Q: What does r2SCAN+D3(BJ)-ATM give for Cl₅HSi₂ (P2₁/c, monoclinic)?
A: The mean electron mass is 2.26 m_e.

Task: estimate the B3PW91 result for NaCaCoH6 (F-43m).
Answer: calculated smallest direct gap 4.591 eV

Task: estimate the AM05 result for C₂FeLu (P4/nmm, tetragonal) (remark: doubtful: it includes the strain energy of another functional's geometry).
Answer: energy of formation -0.2 eV/atom

Task: estimate the DFT-PBEsol result for AlCo₅ (P-62m, hexagonal) (+2% biaxial strain in the (0001) plane, other dimensions held).
Answer: net moment 1.2 μB/atom

Q: What does DFT (LDA) give for AlAsHNa (P6₃mc, hexagonal)?
A: The bulk modulus is 40 GPa.

Task: estimate the PET-OMat-S (machine-learned potential) result for AGS (P3m1, trigonal) (on the lattice of AgAlS2).
Answer: elastic constant C11 103.8 GPa, elastic constant C12 73.99 GPa, elastic constant C13 55.02 GPa, elastic constant C33 182.2 GPa and elastic constant C44 8.93 GPa

Task: estimate the DFT-PBEsol result for CrFe₂Ni₉ (P4/mmm, tetragonal).
Answer: bulk modulus 227 GPa

Q: What does PET-OMat-S (machine-learned potential) give for Bi₃O₁₆SbV₄ (P2, monoclinic)?
A: The volume is 14 Å³/atom.